Simulation summary

amorphous SiO2 with a surface Si-CH3 density of 4.1 nm⁻², F atom (in F2N; bonded to N; one of 2 alike) of reacted NF3 (split into CH3F2N (with CH3 from the slab, with no bond to the surface) and F (on Si)), adsorption density 0.69 nm⁻² / r2SCAN on r2SCAN+rVV10 geometries (remark: one small patch, and a learned potential made the glass; other products may be lower) / Q_Bader of F (ground state) -0.36 e / Bader charge on F in the core-hole state, including the charge of the hole 0.18 e / increase in the adsorbate's Bader electron population with the core hole (an overestimate of the charge transfer) 0.26